First-principles data

Task: estimate the DFT (PBEsol) result for MoRh₃Al₂ [P4/mmm] (+0.75% uniaxial strain along [001]).
Answer: strain-induced change in total energy 0.667 meV per atom and uniaxial stress (tension positive) 1.736 GPa

Task: estimate the PET-OMat-S (machine-learned potential) result for LiAgAl₂Sn₂Se₈ [Imm2] (+1% uniaxial strain along [001]).
Answer: strain-induced change in total energy 0.216 meV per atom and uniaxial stress (tension positive) 0.283 GPa

Q: What does GAM give for In₂Si₂O₇ [Fd-3m] (+1% biaxial strain in the (001) plane)?
A: The strain-induced change in total energy is 2.296 meV per atom and the avg. in-plane stress (+ = tension) is 4.239 GPa.

Task: estimate the DFT (PBEsol) result for Co₅Cu [P2/m] (-3% biaxial strain in the (010) plane) (remark: doubtful).
Answer: strain-induced change in total energy 26.03 meV per atom

Task: estimate the SCAN result for UCdO4 [Cmmm] (+2.4% uniaxial strain along [001]).
Answer: strain-induced change in total energy 6.474 meV per atom and uniaxial stress (tension positive) 6.342 GPa

Q: What does MEAM (force field) give for Pd [Fm-3m] (+1.5% biaxial strain in the (111) plane, other dimensions held)?
A: The strain-induced change in total energy is 8.438 meV per atom and the avg. in-plane stress (+ = tension) is 5.827 GPa.

Q: What does PET-MAD-S 1.6 (machine-learned potential) give for tetragonal U₃Si (+3.6% biaxial strain in the (100) plane, other dimensions held)?
A: The strain-induced change in total energy is 40.84 meV per atom and the avg. in-plane stress (+ = tension) is 8.663 GPa.

Q: What does r2SCAN meta-GGA give for Pb₂Sn₂S₃Te [Pmm2] (-3.6% uniaxial strain along [100], other dimensions held)?
A: The strain-induced change in total energy is 10.21 meV per atom and the uniaxial stress (tension positive) is -3.280 GPa.